| formula | space group | system | method | remark | average transverse strain [%] |
|---|---|---|---|---|---|
| Hf2NbN3 | I4/mmm | uniaxially strained by -1.2% along [001] | DFT (r2SCAN) | - | 0.191 |
| ScSbSe2Te | R3m | uniaxially strained by +1.5% along [1-100] | PBE+D3(BJ) | - | -0.413 |
| SrPbZrTiO6 | P4mm | uniaxially strained by +3% along [001] | DFT (PBEsol) | - | -0.798 |
| RuIrNiCu | Pmm2 | -1.5% uniaxial strain along [100] | DFT (PBE) | doubtful | 0.422 |
| CrFeO3 | R-3 | uniaxially strained by +2.4% along [0001] | DFT (PBE) | - | -0.645 |
| Ca4ZnO5 | I4/mmm | uniaxially strained by +1.5% along [001] | DFT (PBE) | - | -0.367 |
| Fe2Co3Ni3 | P4mm | uniaxially strained by -2.25% along [110] | DFT (PBEsol) | - | 0.643 |
| LuSc3Ga2Al2O12 | R3 | uniaxially strained by +1.2% along [0001] | DFT (PBE) | - | -0.216 |
| NiPd | P-3m1 | uniaxially strained by -1.5% along [1-100] | DFT (PBE) | - | 0.543 |
| PdNiIn3 | P3m1 | -0.75% uniaxial strain along [0001] | DFT (PBEsol) | - | 0.215 |
| InGaAl2P4 | P-42m | uniaxially strained by -3.6% along [001] | DFT (PBE) | - | 1.210 |
| NbWTe4 | P-6m2 | +2.4% uniaxial strain along [1-100] | rev-vdW-DF2 | - | -0.598 |
| InAlO3 | R3c | uniaxially strained by -1% along [1-100] | DFT (PBEsol) | - | 0.310 |
| GaAlN2 | P3m1 | uniaxially strained by +1.5% along [0001] | DFT (PBE) | - | -0.261 |
| Pt4AgCuIn2 | P4/mmm | uniaxially strained by -3% along [110] | DFT-LDA | - | 1.000 |
| MgInAlO4 | R3m | uniaxially strained by -2.4% along [0001] | DFT (PBEsol) | - | 0.747 |
| La4MgOS6 | P63mc | uniaxially strained by +3% along [0001] | DFT (PBE) | - | -0.728 |
| Fe2Co5Ni | P4/mmm | -1% uniaxial strain along [001] | DFT (PBEsol) | - | 0.354 |
| BiPd | P63/mmc | uniaxially strained by +2.4% along [1-100] | DFT (PBEsol) | - | -0.987 |
| TlAlF4 | P4/mmm | -1.5% uniaxial strain along [001] | DFT (PBEsol) | - | 0.245 |
| HfZrN2 | P-6m2 | +3.6% uniaxial strain along [0001] | DFT (PBE) | - | -0.630 |
| hexagonal divanadium nitride | - | uniaxially strained by +0.5% along [11-20] | DFT (PBEsol) | - | -0.135 |
| Zn3SSe2 | P3m1 | uniaxially strained by +1% along [1-100] | DFT (PBEsol) | - | -0.295 |
| smithsonite (zinc(II) carbonate) | R-3c | uniaxially strained by -3.6% along [0001] | DFT (PBEsol) | - | 0.819 |
| Co3PdGeSi3 | R3 | uniaxially strained by -3.6% along [0001] | DFT (PBE) | - | 1.156 |
| TiSiC2 | P3m1 | uniaxially strained by -0.8% along [1-100] | DFT (PBE) | - | 0.199 |
| SrTi2B2O7 | R32 | uniaxially strained by -1.5% along [11-20] | DFT (PBEsol) | - | 0.590 |
| MgZnSiGeO6 | R3 | uniaxially strained by +0.5% along [0001] | DFT (PBE) | - | -0.072 |
| Hg4Zn4S3Te5 | P3m1 | uniaxially strained by +2.4% along [1-100] | DFT (PBEsol) | - | -0.788 |
| Ba2ZrTiO6 | P4/mmm | uniaxially strained by -2% along [110] | DFT-LDA | - | 0.522 |
| CsCu3S2 | P-3m1 | uniaxially strained by -3% along [1-100] | DFT (PBE) | - | 1.166 |
| 10H-carborundum | P3m1 | uniaxially strained by +1% along [0001] | DFT (PBEsol) | - | -0.091 |